Computed values

We ran DFT-HSE06 on AcCeCs2S4 (#10) and found that its theoretical band gap Eg is 3.06 eV.

We ran r²SCAN+rVV10 on C4H10Cl2CuN2O4 (#15) and found that its ΔHf is -0.66 eV/atom.

We ran r²SCAN+rVV10 on C8H18N2O4 (#12) and found that its ρ_calc is 1.36 g/cm3.

We ran DFT-r2SCAN on CoGeS (P21) and found that its V/N is 14.3 Å^3/atom.